crystal	symmetry	case	theory	volume [Å³/atom]
Na2PbGeSe4	Cm	+0.75% biaxial strain in the (010) plane	SevenNet-l3i5 (machine-learned potential)	26.8
PoAlGaS4	I-4	-	r2SCAN	24.8
Zr3Rh	Pm-3n	-	SevenNet-0 (machine-learned potential)	19.9
LiSe	P-1, #2	-	WC	20.8